crystal  symmetry  theory  mean atomic volume [Å³ per atom]
CdBeZnHgTe4  I-4  HSEsol  29
Y3LuS3O4  Amm2  DFT-r2SCAN  17
ZrMo2Se4Te2  Cm  rVV10  24
TiMo2NbTe7Se  Pm  rev-vdW-DF2  25
InAl3Sb4  R3m  DFT-PBEsol  31
Ba5SrS5O  Cm  DFT-PBEsol  29
Rb2RuCl5Br  I4mm  SevenNet-0 (machine-learned potential)  30
Ti2MoPt  P4/mmm  EAM (force field)  16
FrLi2AgS2  C2/m  DFT-HSE06  34
HfTi2Te3  P-62c  DFT-HSE06  22
HfTi5Ga6  Immm  SevenNet-0 (machine-learned potential)  16
MgAgBi  P4/nmm  MACE-MPA-0 (machine-learned potential)  24